Calculated properties

lithium niobate-type magnesium metatitanate; r²SCAN; harmonic average of the effective mass of holes over crystal directions 1.927 m₀
trigonal Be$_{4}$CdZn$_{3}$S$_{8}$ (P3m1, #156); r²SCAN; harmonic average of the effective mass of holes over crystal directions 0.781 m₀
Rb6OTe2 (Fm-3m); N12; harmonic average of the effective mass of holes over crystal directions 0.646 m₀
orthorhombic Cs$_{2}$SnBr$_{2}$Cl$_{2}$I$_{2}$ (Fmmm, #69); r²SCAN (remark: doubtful); harmonic average of the effective mass of holes over crystal directions 0.999 m₀
monoclinic Sr$_{2}$CaSnTe$_{4}$ (P2/m, #10); r²SCAN; harmonic average of the effective mass of holes over crystal directions 0.793 m₀
rhombohedral CdHg$_{2}$Zn$_{2}$Te$_{5}$ (R3m, #160); DFT-LDA; harmonic average of the effective mass of holes over crystal directions 0.073 m₀
cubic Ba$_{2}$HfPdO$_{6}$ (Fm$\bar{3}$m, #225); optB88-vdW (remark: doubtful); harmonic average of the effective mass of holes over crystal directions 2.701 m₀
monoclinic KAgZnS$_{2}$ (P2/c, #13); r²SCAN; harmonic average of the effective mass of holes over crystal directions 0.607 m₀
rhombohedral Al$_{4}$BNP$_{4}$ (R3m, #160); TM; harmonic average of the effective mass of holes over crystal directions 0.421 m₀
Lu2PdZnO6 (R-3); BEEF-vdW; harmonic average of the effective mass of holes over crystal directions 1.782 m₀; highest phonon frequency at q = 0 for the cell used in the calculation 575.7 cm^-1
monoclinic Cd$_{3}$PFI$_{2}$ (Pm, #6); optB88-vdW (remark: doubtful); harmonic average of the effective mass of holes over crystal directions 0.295 m₀
tetragonal Ca$_{4}$AsSeSCl (I$\bar{4}$m2, #119); WC (remark: doubtful); harmonic average of the effective mass of holes over crystal directions 0.502 m₀
Cs2TeF4Cl2 (I4/mmm); AM05; harmonic average of the effective mass of holes over crystal directions 2.982 m₀
KNa2PO4 (I-42m); HLE17 (remark: doubtful); harmonic average of the effective mass of holes over crystal directions 5.656 m₀
Sb2Te2O7 (C2/m); GGA-PBEsol (remark: doubtful); harmonic average of the effective mass of holes over crystal directions 1.656 m₀
tetragonal Cd$_{2}$GeSiP$_{4}$ (I$\bar{4}$, #82); GGA-PBEsol; harmonic average of the effective mass of holes over crystal directions 0.234 m₀; VRH shear modulus G 38.58 GPa; Young's modulus (Voigt–Reuss–Hill average) 99.34 GPa; elastic stiffness c11 116.5 GPa; elastic stiffness c12 58.31 GPa
orthorhombic magnesium gallate (Cmcm, #63); SG4 (remark: doubtful); harmonic average of the effective mass of holes over crystal directions 1.548 m₀
trigonal HgZn$_{7}$Te$_{8}$ (P3m1, #156); TASK; harmonic average of the effective mass of holes over crystal directions 0.354 m₀
Ba2TiPtO6 (Fm-3m); GGA-PBEsol (remark: doubtful); harmonic average of the effective mass of holes over crystal directions 1.936 m₀
rhombohedral Li$_{2}$TiTeO$_{6}$ (R3, #146); SCAN+rVV10; harmonic average of the effective mass of holes over crystal directions 3.297 m₀
RbAuSeS (Pmc21); mTASK (remark: doubtful); harmonic average of the effective mass of holes over crystal directions 3.819 m₀
Ba2Sn3PbO6 (P1); GGA-PBEsol (remark: doubtful); harmonic average of the effective mass of holes over crystal directions 0.787 m₀
tetragonal Sr$_{2}$OPo (P4/nmm, #129); r²SCAN; harmonic average of the effective mass of holes over crystal directions 0.622 m₀
trigonal lithium aluminum selenide (P$\bar{3}$m1, #164); TASK; harmonic average of the effective mass of holes over crystal directions 0.564 m₀
orthorhombic HgZnSTe (I2$_{1}$2$_{1}$2$_{1}$, #24); WC (remark: doubtful: the gap is so narrow that the bands may be inverted); harmonic average of the effective mass of holes over crystal directions 0.071 m₀
orthorhombic Mg$_{4}$STe$_{3}$ (Amm2, #38); GGA-PBEsol; harmonic average of the effective mass of holes over crystal directions 0.428 m₀; VRH shear modulus G 12.98 GPa; Young's modulus (Voigt–Reuss–Hill average) 35.14 GPa; Poisson's ratio (Hill) 0.353; polycrystalline longitudinal sound velocity 4.042 km/s
LiTaSe2 (P-6m2); GGA-PBEsol; harmonic average of the effective mass of holes over crystal directions 0.896 m₀
tetragonal Rb$_{2}$SeCl$_{4}$I$_{2}$ (I4/mmm, #139); r²SCAN+D4 (remark: doubtful); harmonic average of the effective mass of holes over crystal directions 1.790 m₀
hexagonal LiZrNO (P$\bar{6}$m2, #187); GGA-PBEsol; harmonic average of the effective mass of holes over crystal directions 1.238 m₀; VRH shear modulus G 64.30 GPa; Young's modulus (Voigt–Reuss–Hill average) 171.0 GPa; elastic stiffness c11 223.3 GPa; elastic stiffness c12 176.0 GPa
monoclinic Pb$_{7}$Se$_{2}$Te$_{5}$ (C2/m, #12); rVV10 (remark: doubtful); harmonic average of the effective mass of holes over crystal directions 0.111 m₀
orthorhombic Li$_{3}$ClI$_{2}$ (Imm2, #44); GGA-PBEsol; harmonic average of the effective mass of holes over crystal directions 1.050 m₀; VRH shear modulus G 5.90 GPa; Young's modulus (Voigt–Reuss–Hill average) 16.00 GPa; Poisson's ratio (Hill) 0.356; polycrystalline longitudinal sound velocity 2.904 km/s
Mg3CdAt8 (I-42m); r²SCAN+D3(BJ) (remark: doubtful); harmonic average of the effective mass of holes over crystal directions 1.314 m₀